r2SCAN predicts that monoclinic Cu$_2$HgSnSeTe$_3$ (Cm, No. 8) has an enthalpy of formation of -0.22 eV/atom.
LDA predicts that tetragonal CaSnTe$_2$ (P4/mmm, No. 123) (biaxial ε$_∥$ = -1.5%, (001) plane) has a volume of 29.4 Å3/atom.